DFT results

With binary-encounter-Bethe (BEB) theory on Hartree-Fock orbitals with an ωB97M-V threshold, we obtain for gaseous GaH(OMe)2 (name: hydridodimethoxogallium) (remark: not checked against measurements) a ⟨σ<sub>ion</sub> v⟩ for Maxwellian electrons at kT_e = 2 eV of 1.7e-16 m³/s, a ⟨σ<sub>ion</sub> v⟩ for Maxwellian electrons at kT_e = 3 eV of 1.6e-15 m³/s, a ⟨σ<sub>ion</sub> v⟩ for Maxwellian electrons at kT_e = 5 eV of 1.2e-14 m³/s and a ⟨σ<sub>ion</sub> v⟩ for Maxwellian electrons at kT_e = 10 eV of 6.9e-14 m³/s.

With binary-encounter-Bethe (BEB) theory on Hartree-Fock orbitals with an ωB97M-V threshold, we obtain for gaseous PtO2 (name: platinum dioxide) (remark: not checked against measurements; its ionization threshold is unsure; Hartree-Fock's electronic state may differ from DFT's) a ⟨σ<sub>ion</sub> v⟩ for Maxwellian electrons at kT_e = 2 eV of 6e-17 m³/s, a ⟨σ<sub>ion</sub> v⟩ for Maxwellian electrons at kT_e = 3 eV of 6.7e-16 m³/s, a ⟨σ<sub>ion</sub> v⟩ for Maxwellian electrons at kT_e = 5 eV of 5.7e-15 m³/s and a ⟨σ<sub>ion</sub> v⟩ for Maxwellian electrons at kT_e = 10 eV of 3.7e-14 m³/s.

With binary-encounter-Bethe (BEB) theory on Hartree-Fock orbitals with an ωB97M-V threshold, we obtain for gaseous PtO(OH) (name: hydroxooxoplatinum) (remark: not checked against measurements; its ionization threshold is unsure; Hartree-Fock's electronic state may differ from DFT's) a ⟨σ<sub>ion</sub> v⟩ for Maxwellian electrons at kT_e = 2 eV of 1.1e-16 m³/s, a ⟨σ<sub>ion</sub> v⟩ for Maxwellian electrons at kT_e = 3 eV of 1.1e-15 m³/s, a ⟨σ<sub>ion</sub> v⟩ for Maxwellian electrons at kT_e = 5 eV of 8.1e-15 m³/s and a ⟨σ<sub>ion</sub> v⟩ for Maxwellian electrons at kT_e = 10 eV of 4.8e-14 m³/s.

With binary-encounter-Bethe (BEB) theory on Hartree-Fock orbitals with an ωB97M-V threshold, we obtain for gaseous TaCl5(AsH3) (name: (arsine)pentachlorotantalum) (remark: not checked against measurements; Hartree-Fock's electronic state may differ from DFT's) a ⟨σ<sub>ion</sub> v⟩ for Maxwellian electrons at kT_e = 2 eV of 3.4e-16 m³/s, a ⟨σ<sub>ion</sub> v⟩ for Maxwellian electrons at kT_e = 3 eV of 3.6e-15 m³/s, a ⟨σ<sub>ion</sub> v⟩ for Maxwellian electrons at kT_e = 5 eV of 2.8e-14 m³/s and a ⟨σ<sub>ion</sub> v⟩ for Maxwellian electrons at kT_e = 10 eV of 1.6e-13 m³/s.

Calculations on gaseous Ru(allyl)(CO) (name: (allyl)(carbonyl)ruthenium) with binary-encounter-Bethe (BEB) theory on Hartree-Fock orbitals with an ωB97M-V threshold (remark: not checked against measurements; Hartree-Fock's electronic state may differ from DFT's) yield a ⟨σ<sub>ion</sub> v⟩ for Maxwellian electrons at kT_e = 2 eV of 7e-16 m³/s, a ⟨σ<sub>ion</sub> v⟩ for Maxwellian electrons at kT_e = 3 eV of 4.5e-15 m³/s, a ⟨σ<sub>ion</sub> v⟩ for Maxwellian electrons at kT_e = 5 eV of 2.4e-14 m³/s and a ⟨σ<sub>ion</sub> v⟩ for Maxwellian electrons at kT_e = 10 eV of 1.1e-13 m³/s.

With binary-encounter-Bethe (BEB) theory on Hartree-Fock orbitals with an ωB97M-V threshold, we obtain for gaseous GaMe2(PH3) (name: dimethyl(phosphine)gallium) (remark: not checked against measurements) a ⟨σ<sub>ion</sub> v⟩ for Maxwellian electrons at kT_e = 2 eV of 1.4e-15 m³/s, a ⟨σ<sub>ion</sub> v⟩ for Maxwellian electrons at kT_e = 3 eV of 6.4e-15 m³/s, a ⟨σ<sub>ion</sub> v⟩ for Maxwellian electrons at kT_e = 5 eV of 2.8e-14 m³/s and a ⟨σ<sub>ion</sub> v⟩ for Maxwellian electrons at kT_e = 10 eV of 1.2e-13 m³/s.

Calculations on gaseous Mn(MeCp) (name: (methylcyclopentadienyl)manganese) with binary-encounter-Bethe (BEB) theory on Hartree-Fock orbitals with an ωB97M-V threshold (remark: not checked against measurements; Hartree-Fock's electronic state may differ from DFT's) yield a ⟨σ<sub>ion</sub> v⟩ for Maxwellian electrons at kT_e = 2 eV of 1.6e-15 m³/s, a ⟨σ<sub>ion</sub> v⟩ for Maxwellian electrons at kT_e = 3 eV of 7.8e-15 m³/s, a ⟨σ<sub>ion</sub> v⟩ for Maxwellian electrons at kT_e = 5 eV of 3.4e-14 m³/s and a ⟨σ<sub>ion</sub> v⟩ for Maxwellian electrons at kT_e = 10 eV of 1.4e-13 m³/s.

Calculations on gaseous TiCl(OMe)3 (name: chlorotrimethoxotitanium) with binary-encounter-Bethe (BEB) theory on Hartree-Fock orbitals with an ωB97M-V threshold (remark: not checked against measurements; Hartree-Fock's electronic state may differ from DFT's) yield a ⟨σ<sub>ion</sub> v⟩ for Maxwellian electrons at kT_e = 2 eV of 2.9e-16 m³/s, a ⟨σ<sub>ion</sub> v⟩ for Maxwellian electrons at kT_e = 3 eV of 2.7e-15 m³/s, a ⟨σ<sub>ion</sub> v⟩ for Maxwellian electrons at kT_e = 5 eV of 2e-14 m³/s and a ⟨σ<sub>ion</sub> v⟩ for Maxwellian electrons at kT_e = 10 eV of 1.1e-13 m³/s.